{"formula": "Rh(CH2CHCH2)3* dissociation to Rh(CH2CHCH2)2(CH2CHCH)* + H* at the (211) surface of rhodium", "xc": "optB88-vdW//rev-vdW-DF2", "remark": "this method puts whole depositions too far uphill", "ΔEr (each adsorbed species calculated separately) [eV]": -0.45}
{"formula": "TiF3* dissociation into TiF2* and F* on Si-terminated C54 TiSi2(111) with 8.8 Si adatoms per nm²", "case": "supercell area of 1.36 nm²", "xc": "optB88-vdW//rev-vdW-DF2", "remark": "this method puts whole depositions too far uphill", "ΔEr (each adsorbed species calculated separately) [eV]": -0.02}